At the r²SCAN on r²SCAN+rVV10 geometries level, the reaction Si-H + HCl → Si-Cl + H2 of one molecule with one Si-H bond in amorphous SiCN:H dielectric whose H atomic fraction is 21% (represented by Si46N32C26H28) (at one 1.5 Å bond picked as typical, with the attacked Si bonded to H at 1.50, C at 1.82, C at 1.84 and C at 1.88 Å, and the leaving H to 1 Si) (remark: the same calculation in r2SCAN+rVV10 missed its lab check on reaction energies; the glass is a bond-switching model; this glass's gap and easiest reactions may be those of defects) shows an energy change on reaction (starting from the free gas and the empty glass, by-product lost to the gas phase, negative if energetically favoured) of -0.50 eV.
According to r²SCAN+rVV10//rev-vdW-DF2, the surface reaction RuCl2(CO)3* → RuCl(CO)3* + Cl* on CsCl-type RuSi (110), Ru/Si-terminated, carrying 10.3 H per nm² beforehand (0.97 nm² cell) (remark: the same calculation in rev-vdW-DF2 missed its lab check on clean surfaces' barriers) has an ETS − EIS, with the adsorbed reactant as initial state of 0.52 eV, an apparent activation barrier, referenced to the gas-phase reactant of -2.13 eV and an ETS(covered) − ETS(clean), both relative to the gas phase of 0.97 eV.
According to transition-state theory with Eckart tunneling on ωB97M-V//ωB97X-D3(BJ), the gas-phase protolysis Ru(C2H5)Cp(CO)2 + HBr → RuCpBr(CO)2 + C2H6 (remark: this method missed its lab check on rates) has a log₁₀ of the rate coefficient in cm³ molecule⁻¹ s⁻¹ at 100 °C in the high-pressure limit of -22.5, a log₁₀ of the rate coefficient in cm³ molecule⁻¹ s⁻¹ at 200 °C in the high-pressure limit of -20.7, a log₁₀ of the rate coefficient in cm³ molecule⁻¹ s⁻¹ at 300 °C in the high-pressure limit of -19.5 and a log₁₀ of the rate coefficient in cm³ molecule⁻¹ s⁻¹ at 400 °C in the high-pressure limit of -18.6.
According to r2SCAN meta-GGA, a H_i-V_S pair in zinc blende SZn in F-43m, #216 (charge +1, C2v symmetry, local vibrational mode: the highest of 3, an asymmetric Zn-H-Zn stretch) has a fractional contribution of the defect's hydrogen atom to the kinetic energy of the mode of 0.99 and a tilt of the defect H atom's oscillation direction away from ⟨110⟩ of 0 deg.
According to RPBE, a 5-atom Zn cluster on Co(0001) (lowest form found, unreacted with the surface) (remark: the same calculation in r2SCAN+rVV10 missed its lab check; a larger cell may hold a lower, longer shape) has a cluster binding energy per atom vs. separated adatoms on the surface (positive = bound) of 0.09 eV, a detachment energy of one atom to an isolated adatom of 0.17 eV, an E_form per atom (vs. bulk metal) of -0.27 eV, a cohesive energy per atom of the adsorbed cluster, including its bonding to the surface, vs. free atoms (positive = bound) of 1.01 eV and a fragmentation energy, N → 3 + 2 atoms, both fragments adsorbed of 0.28 eV.
According to r²SCAN+rVV10, the reaction Mg-O-H* + InMe3 → Mg-O-InMe2* + CH4 (next cycle's ligand exchange; following O-H* + MgCp2 → O-Mg(C5H5)* + CpH and then O-Mg(C5H5)* + H2O → O-Mg(OH)* + CpH; the grafted Mg is bonded to two O and one OH of the surface) on hydroxylated α-cristobalite SiO2(101) (single silanols, 4.9 OH/nm²) (1.63 nm² cell) (remark: not checked against measurements; the reference surface relaxed to a lower form; the starting fragment isn't quite the equation's) has an E_ads before reaction (negative = bound) of -1.15 eV, an energy of the separated products relative to the separated reactants of -2.26 eV, a relative energy of the adsorbed product state before desorption (separated reactants = 0) of -2.37 eV and an energy cost of releasing the product molecule from the surface into the gas phase of 0.11 eV.
At the r2SCAN meta-GGA level, silicon (space group Fd-3m) substitutionally doped with oxygen to 7.7×10²⁰ atoms/cm³ (1.56 atomic percent) (periodic array of neutral dopants, at the undoped r2SCAN lattice, site symmetry mm2, no spin-orbit coupling) (remark: not checked against measurements; one dopant per cell can't show mixed charge states) shows a host-band free-carrier count per dopant of 0.00.
According to r2SCAN meta-GGA, one fluorine atom introduced into the amorphous Al60Ti40 structure (in one cell, at the most stable site, with nearby atoms Ti 2.05, Ti 2.05, Ti 2.08, Ti 2.12 Å away, without zero-point energy) (remark: not checked against measurements; a learned potential made the glass) has a solution energy per atom at the energetically most favourable site, relative to F2(g) of -3.75 eV.
At the DD-PBE0 on HSE06 geometries level, a La_Al-Ge_Al pair in α-Al2O3 (charge +2, spin 1/2, about C1 symmetry, nucleus: O with 3 Al at 1.87 to 1.94 Å, 1 O at 2.09 Å and 1 La at 2.21 Å, 2.09 Å from the atom with the most spin) shows an isotropic hyperfine parameter a for ¹⁷O of -82.5 MHz, an anisotropic ¹⁷O hyperfine coupling constant b (A∥ = a + 2b) of -60.9 MHz, a ¹⁷O quadrupolar coupling constant CQ of -5.34 MHz and a net spin within the atom's Voronoi cell of 0.351 electrons.
According to HSE06 on r²SCAN geometries, an In atom (bonded to 6 O at 2.09 to 2.53 Å) in non-crystalline In–Ga–Zn oxide with [In]:[Ga]:[Zn] = 1:3:6 (defect-free, quenched sample 5) (remark: such values missed their lab check, which had only other elements; a learned potential made the glass) has a ¹¹⁵In quadrupolar coupling constant C_Q of 288 MHz.
According to HSE06 hybrid DFT, substitutional Zn on an Al site near the amorphous Al2O3/amorphous In3GaZn2O8 interface (1.2 Å into the amorphous Al2O3 from interface 2, at a site bonded to 4 O) (remark: one site in one model; involves a charge at which the stack's own anions bond to each other; this method missed its lab check) has a U_eff (q = 0) of -0.21 eV.
According to ωB97M-V/C-PCM//B3LYP-D4, the aqueous cleavage of the Si-O bond of SiH2(SiH3)-OH (a cluster model of silicon) by F⁻ (3 further explicit waters, etchant at 1 mol/L, associative path) (remark: this method missed its lab check) has a ΔG_TS1 relative to the sum of the isolated reactants (Si–F bond making, T = 25 °C) of 42.0 kJ mol⁻¹ and a product-complex free energy at 25 °C, referenced to the free reactants of 93.4 kJ mol⁻¹.